Computed values

a free-standing (010) film of 8 cation layers cut from polar orthorhombic (Pca21) HfO2, polar axis c, with 2 H2O taken up on each face per 26 Å² cell / r2SCAN+rVV10 (remark: not checked against measurements) / average bond length d_avg of surface O coordinated to 4 metal atoms 2.16 Å / Bader partial charge averaged over surface oxygen atoms bridging 4 cations -1.34 e / ⟨M–OH⟩ bond length for surface OH on 1 metal center 1.99 Å / mean QTAIM charge of surface OH with 1 nearest-neighbour cation -0.66 e / average metal–OH bond length of surface μ_2-OH 2.14 Å / average net charge from Bader analysis of surface OH attached to 2 metal centers -0.67 e
unsupported 4-cation-layer (111) slab cleaved from ferroelectric o-ZrO2 (Pca21), polar axis c, with 1 × (F⁻ added on the positive face and O replaced by F on the negative face) per 46 Å² cell / r2SCAN+rVV10 (remark: not checked against measurements) / average metal–oxygen bond distance for O bonded to 4 cations at the negatively poled surface 2.19 Å / mean Bader charge q_B of oxygen with 4 cation neighbours at the negatively polarised face -1.34 e